Computed values

Ba3Nb2O7(O2) (space group P1)
functional: r2SCAN
crystal density: 5.43 g cm⁻³
crystal binding energy relative to isolated atoms: 6.09 eV per atom

NaY2Al7C7 (space group P-3m1)
functional: r2SCAN
crystal density: 3.61 g cm⁻³
energy relative to competing phases: 32 meV/atom
crystal binding energy relative to isolated atoms: 5.51 eV per atom

LiBiO2(OH)2 (space group Pm)
functional: r2SCAN+D4
crystal density: 5.62 g cm⁻³
energy relative to competing phases: 84 meV/atom

Na15LiRh8F48 (space group P3)
functional: r2SCAN
crystal density: 3.72 g cm⁻³
energy relative to competing phases: 21 meV/atom
crystal binding energy relative to isolated atoms: 3.80 eV per atom

Laves phase RbBi2
functional: r2SCAN+rVV10
crystal density: 7.67 g cm⁻³
energy relative to competing phases: -54 meV/atom
crystal binding energy relative to isolated atoms: 2.35 eV per atom
Fermi-level density of states: 0.40 per eV per atom

YbAl2GeTe5 (space group R3m)
functional: r2SCAN+D4
crystal density: 5.51 g cm⁻³
energy relative to competing phases: 82 meV/atom
Fermi-level density of states: 0.43 per eV per atom

Tl4In3AlS8 (space group P63/mmc)
functional: r2SCAN+rVV10
crystal density: 6.54 g cm⁻³
energy relative to competing phases: 33 meV/atom
crystal binding energy relative to isolated atoms: 3.62 eV per atom

Ti2AgC (space group P-3m1)
functional: r2SCAN
crystal density: 6.30 g cm⁻³
energy relative to competing phases: 31 meV/atom
crystal binding energy relative to isolated atoms: 5.51 eV per atom
Fermi-level density of states: 0.41 per eV per atom

RbTaNb2O8 (space group Cmmm)
functional: r2SCAN+rVV10
crystal density: 6.14 g cm⁻³
energy relative to competing phases: 23 meV/atom
crystal binding energy relative to isolated atoms: 6.71 eV per atom

La2UO6 (space group C2/m)
functional: r2SCAN
crystal density: 7.93 g cm⁻³
energy relative to competing phases: -52 meV/atom
crystal binding energy relative to isolated atoms: 7.05 eV per atom

Tl3TeO3F3 (space group Cm)
functional: r2SCAN
crystal density: 7.28 g cm⁻³
crystal binding energy relative to isolated atoms: 3.46 eV per atom

Ti3N2 (space group R-3c)
functional: r2SCAN
crystal density: 5.12 g cm⁻³
energy relative to competing phases: 55 meV/atom
crystal binding energy relative to isolated atoms: 6.35 eV per atom
Fermi-level density of states: 0.39 per eV per atom

Tl2GeSiTe4 (space group I-42m)
functional: r2SCAN+rVV10
crystal density: 6.74 g cm⁻³
energy relative to competing phases: 30 meV/atom
crystal binding energy relative to isolated atoms: 3.12 eV per atom
Fermi-level density of states: 0.06 per eV per atom

HfGeAs (space group P4/nmm)
functional: r2SCAN
crystal density: 9.78 g cm⁻³
energy relative to competing phases: 54 meV/atom
crystal binding energy relative to isolated atoms: 5.08 eV per atom
Fermi-level density of states: 0.31 per eV per atom

LiTiPd2 (space group Fm-3m)
functional: r2SCAN
crystal density: 7.73 g cm⁻³
energy relative to competing phases: 24 meV/atom
crystal binding energy relative to isolated atoms: 4.13 eV per atom
Fermi-level density of states: 0.77 per eV per atom

Nd5NiBi2 (space group Pbam)
functional: r2SCAN
crystal density: 8.15 g cm⁻³
energy relative to competing phases: -9 meV/atom
Fermi-level density of states: 0.64 per eV per atom

Ni5Ga2N (space group Imm2), no spin
functional: r2SCAN
crystal density: 8.58 g cm⁻³
crystal binding energy relative to isolated atoms: 4.39 eV per atom
Fermi-level density of states: 0.412 per eV per atom

LiY2Br3 (space group I4/mmm)
functional: r2SCAN
crystal density: 4.42 g cm⁻³
energy relative to competing phases: 89 meV/atom
crystal binding energy relative to isolated atoms: 3.77 eV per atom

alphaII-VO(PO4)
functional: r2SCAN
crystal density: 3.37 g cm⁻³
energy relative to competing phases: -73 meV/atom
crystal binding energy relative to isolated atoms: 5.61 eV per atom

Mg2HfZrO6 (space group R3)
functional: r2SCAN
crystal density: 6.02 g cm⁻³
energy relative to competing phases: 40 meV/atom
crystal binding energy relative to isolated atoms: 6.66 eV per atom

Sc2InO (space group Cmcm)
functional: r2SCAN+rVV10
crystal density: 5.29 g cm⁻³
energy relative to competing phases: 29 meV/atom
crystal binding energy relative to isolated atoms: 5.40 eV per atom
Fermi-level density of states: 0.41 per eV per atom

BaCu2As2 (space group I4/mmm)
functional: r2SCAN
crystal density: 6.61 g cm⁻³
crystal binding energy relative to isolated atoms: 3.73 eV per atom
Fermi-level density of states: 0.481 per eV per atom

Lu3Hf2N4 (space group C2/m)
functional: r2SCAN
crystal density: 12.39 g cm⁻³
energy relative to competing phases: 94 meV/atom
crystal binding energy relative to isolated atoms: 6.74 eV per atom
Fermi-level density of states: 0.29 per eV per atom

HfRuTe4 (space group Pnma)
functional: r2SCAN+rVV10
crystal density: 8.27 g cm⁻³
energy relative to competing phases: 163 meV/atom
crystal binding energy relative to isolated atoms: 4.41 eV per atom

CsSi3BP4 (space group C2/m)
functional: vdW-DF-cx
crystal density: 2.87 g cm⁻³
energy relative to competing phases: 52 meV/atom

Zr2Ge3Te (space group Cmcm)
functional: r2SCAN
crystal density: 6.92 g cm⁻³
energy relative to competing phases: -2 meV/atom
crystal binding energy relative to isolated atoms: 4.98 eV per atom
Fermi-level density of states: 0.23 per eV per atom

Cu16Ta3Nb12WO48 (space group C2)
functional: r2SCAN
crystal density: 5.47 g cm⁻³
Fermi-level density of states: 0.158 per eV per atom

Ti3CuAu2 (space group Pmma)
functional: r2SCAN
crystal density: 10.41 g cm⁻³
energy relative to competing phases: 34 meV/atom
crystal binding energy relative to isolated atoms: 4.47 eV per atom
Fermi-level density of states: 0.64 per eV per atom

Ti9Ta3Sn3C8As3 (space group Pm)
functional: r2SCAN
crystal density: 7.49 g cm⁻³
energy relative to competing phases: 73 meV/atom
crystal binding energy relative to isolated atoms: 6.39 eV per atom
Fermi-level density of states: 0.45 per eV per atom

Sr4Sm4Ga3AlO16 (space group P4mm)
functional: rev-vdW-DF2
crystal density: 6.37 g cm⁻³
energy relative to competing phases: 32 meV/atom

K2Zn3Bi3 (space group P63/mcm)
functional: r2SCAN+rVV10
crystal density: 5.12 g cm⁻³
energy relative to competing phases: 186 meV/atom
crystal binding energy relative to isolated atoms: 1.91 eV per atom
Fermi-level density of states: 0.57 per eV per atom

Pd3AuN (space group Pm-3m)
functional: r2SCAN
crystal density: 12.50 g cm⁻³
energy relative to competing phases: 184 meV/atom
crystal binding energy relative to isolated atoms: 3.97 eV per atom
Fermi-level density of states: 0.68 per eV per atom